HSE06-D3(BJ)//r²SCAN+rVV10 predicts that the reaction O-HfCl3* + glycol → O-HfCl2(OCH2CH2OH)* + HCl (co-reactant's ligand exchange; following O-H* + HfCl4 → O-HfCl3* + HCl; the grafted Hf is bonded to one O and one OH of the surface) on SiO2(101) surface (α-cristobalite) bearing 4.9 OH/nm² as single silanols (surface cell area 1.63 nm²) (remark: not checked against measurements) has an adsorption energy before reaction (negative if bound) of -1.49 eV, a reaction energy (from the separated reactants to the separated products) of -0.32 eV, a reaction energy (from the separated reactants to the separated products, at the best site found) of -0.56 eV, a reaction energy (from the separated reactants to the adsorbed products, before desorption) of -0.78 eV and a desorption energy of the gaseous product of 0.46 eV. HSE06-D3(BJ)//r²SCAN+rVV10 gives the reaction SiH3(g) + H* → SiH4(g) (abstraction by a radical) at a surface Si atom on hydrogen-covered (111) surface of silicon (1.15 nm² surface cell) (remark: not checked against measurements) an adsorption energy before reaction (negative if bound) of -0.25 eV, a reaction energy (from the separated reactants to the separated products) of -0.56 eV, a reaction energy (from the separated reactants to the adsorbed products, before desorption) of -0.78 eV and a desorption energy of the gaseous product of 0.23 eV.